Computed values

tetragonal lanthanum aluminum oxide La4Al3O10 (I4/mmm), C substituting for O (CO) (site 3 of 4), 5% C doping by OFR2 → density of states within about 0.4 eV of the Fermi level 0.027 states/eV per atom
ScPt5Pd2 (I4/mmm), neutral Sc vacancy, 32-atom cell by r2SCAN+SOC → density of states within about 0.4 eV of the Fermi level 0.946 states/eV per atom
tetragonal dihafnium silicide (I4/mcm), Fe substituting for Hf (FeHf), 1 out of 16 by DFT (PBEsol) → density of states within about 0.4 eV of the Fermi level 0.549 states/eV per atom, spin polarisation near the Fermi level 7.18 %, net spin moment of the cell 1.648 μB, largest spin moment on one atom 1.956 μB
rhombohedral cobalt aluminum silicide Co3Al3Si (R-3m) by HSEsol → density of states within about 0.4 eV of the Fermi level 0.254 states/eV per atom, spin polarisation near the Fermi level 22.98 %, largest spin moment on one atom 0.636 μB
trigonal scandium hafnium nitride Sc2HfN3 (P-3m1), neutral Sc monovacancy (VSc), 24-site supercell by HISS → density of states within about 0.4 eV of the Fermi level 0.092 states/eV per atom
orthorhombic chromium tungsten nitride CrWN2 (Pmm2), Nb substituting for W (NbW), biaxial ε∥ = -1.6% in (001) ∥ {10-10}_hex of the parent lattice, 25% Nb-doped by DFT (PBEsol) → density of states within about 0.4 eV of the Fermi level 0.568 states/eV per atom
Ba2Ga3Sn5 (C222), Pb substituting for Sn (site 1 of 4), 1 in 15 by r2SCAN meta-GGA → density of states within about 0.4 eV of the Fermi level 0.385 states/eV per atom
rhombohedral scandium zirconium selenide ScZr4Se8 (R-3m) by DFT (PBEsol) → density of states within about 0.4 eV of the Fermi level 0.404 states/eV per atom
monoclinic titanium iridium germanide Ti2IrGe2 (C2/m), Sb substituting for Ge (SbGe) (4-fold site), 1 out of 12 by DFT (PBEsol) → density of states within about 0.4 eV of the Fermi level 0.665 states/eV per atom
NiAs-type aluminum phosphide (P6_3/mmc) by r2SCAN+D3(BJ) → density of states within about 0.4 eV of the Fermi level 0.155 states/eV per atom
Sc2AgGa (P4/mmm) by r2SCAN meta-GGA → density of states within about 0.4 eV of the Fermi level 0.668 states/eV per atom
cubic SrCaGa4 intermetallic (F-43m) by r2SCAN+rVV10 → density of states within about 0.4 eV of the Fermi level 0.423 states/eV per atom
tetragonal Pd4CuIn3 intermetallic (P4/mmm), Cd substituting for Pd (CdPd) (8-fold site), 1 out of 16 by TM → density of states within about 0.4 eV of the Fermi level 0.339 states/eV per atom
Ti3AlC (C2/m), Co substituting for Al, 1 in 7 by r2SCAN meta-GGA → density of states within about 0.4 eV of the Fermi level 0.586 states/eV per atom, spin polarisation near the Fermi level 2.86 %, net spin moment of the cell 1.489 μB, largest spin moment on one atom 1.866 μB
monoclinic zirconium vanadium carbide Zr3V2C5 (C2/m), neutral Zr monovacancy (v_Zr) (site 2 of 2), 30-site supercell by HSE06 hybrid DFT → density of states within about 0.4 eV of the Fermi level 0.187 states/eV per atom
tetragonal Ir3Rh intermetallic (P4/mmm) by HSE06 hybrid DFT → density of states within about 0.4 eV of the Fermi level 0.740 states/eV per atom
tetragonal Zr5TaIr2 intermetallic (P-4m2) by r2SCAN meta-GGA → density of states within about 0.4 eV of the Fermi level 1.042 states/eV per atom, energy of mixing from Zr3Ir and Ta3Ir in the Pm-3n structure 28.81 meV/atom
tetragonal Mg4RhGa intermetallic (I4/mcm), Pb substituting for Ga (PbGa), 1 out of 4 by DFT (PBEsol) → density of states within about 0.4 eV of the Fermi level 0.386 states/eV per atom
Pt2Se3S (P-3m1) by r2SCAN+D3(BJ) → density of states within about 0.4 eV of the Fermi level 0.147 states/eV per atom, energy of mixing from PtS2 and PtSe2 in the P-3m1 structure 4.390 meV/atom
tetragonal TaNbW2 intermetallic (P4mm) by MS0 → density of states within about 0.4 eV of the Fermi level 0.643 states/eV per atom, energy of mixing from NbW and TaW in the P4/nmm structure -1.160 meV/atom
Heusler Fe2MnSi, In substituting for Si (InSi), 1 out of 8 by DFT-LDA → density of states within about 0.4 eV of the Fermi level 0.943 states/eV per atom, spin polarisation near the Fermi level 67.19 %, net spin moment of the cell 22.98 μB, largest spin moment on one atom 2.588 μB
La6SnO12 (R-3) by r2SCAN meta-GGA → density of states within about 0.4 eV of the Fermi level 1.003 states/eV per atom
rhombohedral Ca2Pd3Ag intermetallic (R-3m), Y substituting for Ca (YCa), 12.5% Y doping by r2SCAN+rVV10 → density of states within about 0.4 eV of the Fermi level 0.397 states/eV per atom
monoclinic Sc5CCl8 (C2/m), S substituting for Cl (SCl) (site 2 of 4), 1 out of 16 by r2SCAN meta-GGA → density of states within about 0.4 eV of the Fermi level 0.344 states/eV per atom
cubic lanthanum copper oxide LaCu7O12 (Im-3), Cd substituting for Cu (CdCu) (6-fold site), 1 out of 14 by r2SCAN+rVV10+SOC → density of states within about 0.4 eV of the Fermi level 0.354 states/eV per atom
Ge3Bi2Te6 (P1), Sb substituting for Ge (site 3 of 3), 1 in 9 by vdW-DF-cx (remark: doubtful) → density of states within about 0.4 eV of the Fermi level 0.411 states/eV per atom
tetragonal Ti2W intermetallic (I4/mmm), neutral interstitial B atom (B_i), 27-site supercell by mBEEF → density of states within about 0.4 eV of the Fermi level 1.275 states/eV per atom
LaB2C (R-3m) by PBEsol+SOC → density of states within about 0.4 eV of the Fermi level 0.301 states/eV per atom
monoclinic Ta4Ru5Co intermetallic (C2/m) by r2SCAN meta-GGA → density of states within about 0.4 eV of the Fermi level 0.516 states/eV per atom
tetragonal rubidium titanium fluoride Rb2TiF5 (P4/mmm) by r2SCAN meta-GGA → density of states within about 0.4 eV of the Fermi level 0.266 states/eV per atom, spin polarisation near the Fermi level 100 %, largest spin moment on one atom 0.770 μB
orthorhombic AuCu14Zn intermetallic (Amm2) by r2SCAN meta-GGA → density of states within about 0.4 eV of the Fermi level 0.284 states/eV per atom
monoclinic copper zinc germanide Cu6Zn5Ge (P2/m) by r2SCAN+rVV10 → density of states within about 0.4 eV of the Fermi level 0.223 states/eV per atom